GaNiF6 (#148) by DFT (r2SCAN) → ΔEf -2.38 eV/atom
SnCdCuAgSe4 (#82), (110) surface plane by r²SCAN+rVV10 → surface energy per unit area 0.58 J/m²
Ac5SrSe8 (#82) by r²SCAN+rVV10 → magnetization M 0.00 μB/atom
Tl2SiSe3 (#2) by r²SCAN+rVV10 → volume 28.6 A^3/atom
Ni2Zn5 (P4/mbm) by DFT (r2SCAN) → ΔEf -0.17 eV/atom
InAcCa (#194), (10-12) surface plane by DFT (PBEsol) → workfunction 3.19 eV
Pd20Te7 (#148) by DFT (r2SCAN) → magnetization M 0.00 μB/atom
V24ScBi7O72 (#5) by DFT (r2SCAN) → ΔEf -2.32 eV/atom